Computed values

According to ωB97X-D3(BJ), the gas-phase formation of TiCl₄ and CH₄ from Ti(CH₃)Cl₃ and HCl by protonolysis has an entropy change of the reaction at 298 K and 1 bar of -22.5 J/(mol K) and a ΔZPVE from reactants to products of 11.9 kJ/mol. At the PBEsol ΔSCF on r2SCAN+rVV10 geometries level, an N atom (bonded to 2 H and C, and to Mo of the surface) of intact adsorbed aniline on half-monolayer (2×1) phase of O in triply coordinated sites on Mo(110) (adsorbed at a surface density of 0.89 × 10¹⁴ per cm²) (remark: its lab check passed, but had no case like this) shows a N 1s BE (vs. EF, one-point calibration to experiment) of 400.18 eV. At the optB88-vdW//rev-vdW-DF2 level, Ta(NH₂)(HF)F₃_ad on N-term. ε-TaN(101̄1) (remark: the same calculation in rev-vdW-DF2 missed its lab check) shows a reaction energy to form it from solid tantalum and gaseous HF, NH₃ and H₂ of -8.00 eV. At the PBE0-D3(BJ)//ωB97X-D3(BJ) level, the product complex of the gas-phase reaction Si(CH3)3(OCH3) + HOSiH2OSiH2OH → Si(CH3)3(OSiH2OSiH2OH) + CH3OH (singlet; second reactant: a molecular model of a pair of neighbouring silanols; surface modeled: silica) (remark: not checked against measurements) shows a relative enthalpy at 298 K (vs. separated reactants) of -68.3 kJ/mol. At the ωB97M-V//r2SCAN+rVV10 level, the ligand transfer F* + HI → I* + HF, which hands I to a top In atom (originally bonded to 3 O and 3 F) on fluorinated bixbyite In2O3(111), with 3.4 F per nm² (1.78 nm² cell) (remark: not checked against measurements) shows an adsorption energy E_ads prior to reaction, with negative values for exothermic adsorption of -0.29 eV, an energy change of reaction, separated reactants to products after desorption of -0.67 eV, a final-state energy before desorption, relative to the separated reactants of -1.69 eV and an E_des of the gaseous product of 1.02 eV. According to r2SCAN+rVV10, a surface W atom (bonded to 6 O; 1.7 Å below the surface's top heavy atom; one of 4 alike) of pristine monoclinic WO₃(001) has a shortest W–O bond length of 1.69 angstrom and a W-O bond length (max) of 2.33 angstrom. At the rev-vdW-DF2 level, cyclo[CH(Si)CHCHCHCH] on the Si termination of tetragonal MoSi₂(112) (remark: this method missed its lab check) shows an energy of formation from SiH₄(g), CH₄(g) and H₂(g) of 4.81 eV. According to HSE06 hybrid DFT, a Si atom (bonded to 1 H at 1.46 Å and 3 N at 1.72 to 1.75 Å; 6.8 Å into the amorphous Si3N4 from the interface) in a stack of SiO₂/Si₃N₄ interface (remark: one small model of the interface) has a Si IAO charge (ground state) of 1.25 e.